First-principles data

Al4 Be2 Rh1 (Cmcm) / DFT-r2SCAN / density 3.96 g/cm³ / cohesive energy 4.24 eV/atom / states at Fermi level 0.181 per eV per atom
Al2 B1 Co1 O6 (Pnma), ISPIN = 1 / r²SCAN+U / density 4.42 g/cm³
B1 Co2 Ni1 (Pnma) / DFT-r2SCAN / magnetic moment 0.82 μB per atom
As2 Te2 W1 (P3m1), wavelength: 630, thickness: 500, diameter: 5, bias: 0, gap: HSE06, bands: semilocal / a photodiode's simulation (drift-diffusion, with HSE06's gap and AMSET on r²SCAN's bands) / quantum efficiency at 630 nm 100 % / saturation current density 1614.5 A/cm²
Sn3 Ta2 Zr3 (P6_3/mcm) / DFT-r2SCAN / shear modulus 25 GPa / Young's modulus 71 GPa
S2 Sb2 Se1 (Pnma) / r²SCAN+rVV10 / shear modulus 17 GPa / Young's modulus 43 GPa
O8 Ra2 Si2 Zr1 (C2/m) / DFT-HSE06 / theoretical band gap 5.77 eV
zinc(II) chloride (P-3m1) / r²SCAN+rVV10, harmonic / lowest optical phonon at Γ (negative if imaginary) by r2SCAN 133 cm⁻¹ / highest phonon at Γ without the LO shift by r2SCAN 263 cm⁻¹ / lowest phonon among the waves that double the cell (negative if imaginary) by r2SCAN 25 cm⁻¹ / most imaginary phonon (negative, or 0 if there is none) by r2SCAN 0 cm⁻¹ / top of the phonon spectrum by r2SCAN 286 cm⁻¹ / mean phonon frequency by r2SCAN 168 cm⁻¹
Be1 S2 Zn1 (I-42d) / r²SCAN+rVV10 / theoretical least direct gap 3.50 eV
LiPd2Be15 (P3m1), (0001) surface / DFT-r2SCAN / surface energy 1.91 J/m²
O4 S1 Zn5 (P6_3/mmc) / DFT-r2SCAN / bulk modulus 162 GPa
Mo1 Nb2 O8 (Cm) / r²SCAN+rVV10 / volume 12.0 Å³ per atom
Fe1 Ho6 Mg1 Ni8 Sb8 (F-43m) / DFT-r2SCAN / formation energy -0.79 eV per atom
Re1 Tc1 W2 (P4_2/mmc) / DFT-r2SCAN / volume 15.4 Å³ per atom
Cs1 F1 O2 Te1 (Cm) / at 0 K, r²SCAN+rVV10 / largest clamped Pockels coefficient r 11.14 pm/V / largest clamped n³r 61.9 pm/V / clamped n³r over the permittivity along the field in the best direction 6.68 pm/V
Ag1 Al2 In4 Li5 Te12(105) surface (I-4) / DFT-r2SCAN / surface energy 0.37 J/m²
Ga1 In1 Se3 (R3m) / DD-r²SCANH with spin-orbit coupling / excess of the least direct gap over the band gap by DD-r2SCANH 0.04 eV
elemental sulfur(21-30) surface (P3_221) / r²SCAN+rVV10 / surface energy 0.15 J/m²
Pr2O2Se (P-3m1), temperature: 300 / r²SCAN+rVV10 / lattice thermal conductivity along c at 300 K by the Boltzmann equation in r2SCAN 11.63 W/(m K)
Al1 B8 Mg2 Ta1 (P6/mmm) / DFT-r2SCAN / density 5.20 g/cm³ / energy above competing phases 15 meV/atom / cohesive energy 5.72 eV/atom / states at Fermi level 0.16 per eV per atom
Ru3 V1(221) surface (Pm-3m) / DFT-PBEsol / surface energy 2.88 J/m²
Co4 Sc3 Ti1 (Im-3m) / DFT-r2SCAN / formation energy -0.32 eV per atom
Cs2TlCuVTe4 (C2) / DFT-r2SCAN / density 4.91 g/cm³ / energy above competing phases 38 meV/atom / cohesive energy 3.04 eV/atom / states at Fermi level 0.32 per eV per atom
magnesium wolframate (C2/m), temperature: 300 / Boltzmann equation in the hybrid HSE06 / mean lattice thermal conductivity at 300 K by the Boltzmann equation in HSE06 1.79 W/(m K) / lattice thermal conductivity in its worst direction at 300 K by the Boltzmann equation in HSE06 1.62 W/(m K) / ratio of the best direction's lattice thermal conductivity to the worst's at 300 K by the Boltzmann equation in HSE06 1.25 / mean width of the phonons, as a share of their frequency, in HSE06 at 300 K 4.6 % / share of the lattice thermal conductivity that is tunnelling between modes at 300 K by the Boltzmann equation in HSE06 23.43 %
Ag2 Ge1 Te4 Zn1 (I-4) / r²SCAN+rVV10 / lattice thermal conductivity in its best direction at 300 K by the Boltzmann equation in r2SCAN 1.25 W/(m K)
Co2 Fe4 Se5 Te1 (P-6m2) / Meep, on r²SCAN / wire-grid extinction ratio at 193 nm 24.6 dB / wire-grid transmittance at 193 nm 28 %
Cd2 Mg1 O4 Sr1 (Pmn2_1) / DFT-r2SCAN / formation energy -2.02 eV per atom
Mn6Sc2S9 (P-31m) / DFT-r2SCAN / bulk modulus 73 GPa
Al1 As2 Ga3 Li2 Te4 (Cm) / r²SCAN+rVV10 / bulk modulus 42 GPa
Hf1 N4 Nb3 O8 Ta1 Ti1 (P2_1) / Meep, on r²SCAN with the gap of HSE06 / efficiency of a flat lens's zone at 532 nm 79 %
As2 Ba1 Ge2 (P4_2mc) / DFT-HSE06 / formation energy -0.58 eV per atom
TiPdSi (Pnma) / DFT-r2SCAN / shear modulus 94 GPa / Young's modulus 241 GPa